Y2BiNpO8 (space group Cmmm, no. 65) by r2SCAN meta-GGA → energy separation to the next valence band of the same spin 0.14 eV
Np2N2Se (space group P-3m1, no. 164) by r2SCAN meta-GGA → energy separation to the next valence band of the same spin 0.29 eV
MnTiO3 (space group R-3c, no. 167) by r2SCAN+U → energy separation to the next valence band of the same spin 0.04 eV
Ca2RuSbO6 (space group P21/c, no. 14) by r2SCAN meta-GGA → energy separation to the next valence band of the same spin 0.00 eV
Ca2N2Se (space group P-1, no. 2) by r2SCAN meta-GGA → energy separation to the next valence band of the same spin 0.05 eV
Cu3MnV4O14 (space group P1, no. 1) by r2SCAN+U → energy separation to the next valence band of the same spin 0.67 eV
Cs3Mg2PuCl9 (space group P-3m1, no. 164) by r2SCAN+rVV10 → energy separation to the next valence band of the same spin 0.00 eV
NaNi2Mo2O10H3 (space group C2/m) by r2SCAN+U → energy separation to the next valence band of the same spin 0.19 eV